First-principles data

compound  space group  system  method  remark  result
Ru(0001)-p(2×2)-O (θ = 1/4, hcp sites)  -  surface Ru atom (bonded to 9 Ru, and to 2 C of the adsorbate; 1.2 Å below the adsorbate-free surface's top heavy atom) beside intact adsorbed CpH, coverage 0.99 × 10¹⁴ cm⁻²  r²SCAN+rVV10  a bond of the surface opens  shortest bond length Ru-Ru 2.57 Å; longest bond length Ru-Ru 2.81 Å; shortest bond length Ru-C (to the adsorbate) 2.17 Å; longest bond length Ru-C (to the adsorbate) 2.40 Å
SiH3SiH2SiH2 adsorbed on Si-terminated tetragonal WSi2(112) precovered with 4.0 N(CH3)2 per nm²  -  1.24 nm² cell  optB88-vdW//rev-vdW-DF2  the same calculation in rev-vdW-DF2 missed its lab check on clean surfaces  formation energy (against SiH4(g) and H2(g)) -0.51 eV; change in adsorption energy from the clean surface (positive if weaker) 0.59 eV
HfO2:Ag (Pca2₁, 6.25% cation-site substitution, 4.69% of O sites vacant for charge balance)  -  cell and ions relaxed to zero stress, single Hf30Ag2O61 SQS cell  r²SCAN+rVV10  not checked against measurements  lattice constant a 5.221 Å; lattice constant b 5.023 Å; lattice constant c 5.081 Å
In-Ga-Zn oxide (amorphous, 3:2:1 metal atomic ratio)  -  Ga atom (bonded to 4 O; 2.92 Å from the defect) at an O vacancy holding one H (charge -1; as H on metal; the missing O was bonded to 1 In, 2 Ga and 1 Zn; nearest metals Ga at 1.8 Å, In at 1.9 Å, Ga at 2.3 Å, Zn at 2.3 Å and Ga at 3.5 Å)  r²SCAN  such values missed their lab check; a learned potential made the glass; metals trap two of the electrons, and in HSE06 such forms are almost never as stable as charge +1; the sign means little, as η is near 1  quadrupole coupling C_Q of ⁷¹Ga 6.1 MHz; field-gradient asymmetry η 0.92
trigonal hafnium disulfide (HfS2)  P-3m1  1T, tension along [10-10], other stresses relaxed  r²SCAN+rVV10  -  transverse strain (perpendicular to the load and to [-12-10], at 1% tensile strain) -0.2 %; transverse strain (perpendicular to the load and to [-12-10], at 2.5% tensile strain) -0.5 %; transverse strain (perpendicular to the load and to [-12-10], at 5% tensile strain) -1.0 %; transverse strain (perpendicular to the load and to [-12-10], at 7.5% tensile strain) -1.6 %; transverse strain (perpendicular to the load and to [-12-10], at 10% tensile strain) -2.4 %; transverse strain (perpendicular to the load and to [-12-10], at 12.5% tensile strain) -3.2 %
cubic boron arsenide  -  arsenic–beryllium defect pair (As_B–Be_B), charge -1, atom: Be with 4 As at 2.12 to 2.14 Å, part of the defect  HSE06 ΔSCF on r²SCAN geometries  such values missed their lab check, which had only other elements; one k-point can split like atoms by about 0.3 eV  core-level Be 1s binding-energy shift (relative to Be on B's site at charge -1) 0.23 eV
terbium-doped Hf0.5Zr0.5O2, monoclinic P21/c polymorph, 18.8% cation-site substitution, 4.69% of O sites vacant as compensation  -  cell and ions relaxed to zero stress, single Hf13Zr13Tb6O61 SQS cell  HSE06  not checked against measurements; 4f levels left out  theoretical band gap (counting any defect levels) 5.3 eV
Al in place of Zr at the 180° domain wall on (100) in polar orthorhombic (Pca21) ZrO2  -  with the tetragonal pattern kept and the polar layers in register, charge -1, defect at (0, 0, 0) of the non-polar parent's cell, one defect per 51 Å² of wall, wall moving with oxygen staying in its cation tetrahedron  LDA on r²SCAN+rVV10 geometries  not checked against measurements; the fixed cell favours places midway through a step; depends on the cell's width; uncorrected for its images' field, which can attract the wall  highest overall climb for the wall to pass the defect (easier direction) 0.391 eV; highest overall climb for the wall to pass the defect (harder direction) 0.398 eV
H-covered Ge(110)  -  reaction Si2H6(g) + H* → Si2H5* + H2(g) (exchange with a surface group; the molecule's Si atom gives one of its own H atoms to the leaving group, and takes the surface's) at a surface Ge atom, 1.36 nm² cell  r²SCAN+rVV10  -  length of the new Si-Ge bond in the product 2.39 Å; length of the new Si-H bond in the product 1.49 Å
reaction Sc(Me-amd)Cp2* → Sc(CH3NC(CH3)NCH2)Cp2* + H* on Al/Sc-terminated Al3Sc(111) precovered with 10.3 Sc per nm²  -  2.03 nm² cell, Me-amd: N,N'-dimethylacetamidinate  rev-vdW-DF2  this method missed its lab check on clean surfaces' barriers; further bonds break past the saddle  energy of the transition state relative to the gas-phase reactant -4.02 eV
magnesium oxide (MgO)  -  silver at the magnesium position, q = -1  HSE06 (partly with r²SCAN force constants) + T-matrix  not checked against measurements; the defect's scattering is probably a little low; a charged defect's resonance can depend on the cell's size  lowest resonant phonon-scattering frequency (sharp or broad, from the scattering phase shifts) 3.3 THz
rhombohedral barium titanate  -  nickel at an interstitial site  G₀W₀@r²SCAN + r²SCAN relaxation energies  a lower state may be missing; less sure for a partly filled d or f shell; the host's gap is unsure; not converged with the cell's size; not checked against measurements  transition level above valence band (+3/+2) 0.81 eV; transition level above valence band (+1/0) 3.75 eV
fluorinated bixbyite In2O3(111) with 3.4 F/nm²  -  reaction In* + NMe3(g) → In(NMe3)* at a top In atom (originally bonded to 3 O and 3 F), periodic surface cell, 1.78 nm² in area  ωB97M-V//r²SCAN+rVV10  not checked against measurements; a state may be metastable  reaction energy of the ligand's uptake -0.85 eV
amorphous GaZnO_x (Ga/Zn = 5/1)  -  O atom (bonded to 3 Ga; 2.72 Å from the defect) at an O vacancy holding one H (charge +1; as H on metal; the missing O was bonded to 2 Ga and 1 Zn; nearest metals Ga at 1.6 Å, Zn at 2.3 Å, Ga at 2.8 Å, Ga at 2.8 Å and Ga at 3.2 Å)  r²SCAN  such values missed their lab check; a learned potential made the glass  quadrupole coupling C_Q of ¹⁷O 6.31 MHz; field-gradient asymmetry η 0.41
tetragonal molybdenum disilicide (MoSi2)  I4/mmm  (001) cleavage through a layer of substitutional Cr on Mo sites, C11b, Cr areal density 2.44 atoms/nm², i.e. 1 per 4 primitive cells of the cleavage plane, no net charge, cleavage between layers separated by 1.33 Å, symmetric Si termination  PBEsol on rescaled r²SCAN geometries  not checked against measurements  change in the rigid work of separation per Cr atom (from the pure crystal's) -0.08 eV; peak traction (in rigid separation, estimated at r2SCAN's peak opening) 35.4 GPa; relative change in the peak traction (from the pure crystal's, estimated at r2SCAN's peak opening) -1.3 %
low quartz (silica)  -  carbon–sulfur defect pair (C_O–S_O), charge +1, spin 1/2, about C1 symmetry, nucleus: O with 2 Si at 1.60 to 1.62 Å, 2.73 Å from the atom with the most spin  DD-PBE0 on HSE06 geometries  -  isotropic ¹⁷O hyperfine coupling a -21.1 MHz; axial ¹⁷O hyperfine coupling b (A∥ = a + 2b) -2.89 MHz; quadrupole coupling eQVzz/h of ¹⁷O -5.33 MHz; net spin on the atom (in its Voronoi cell) 0.019 electrons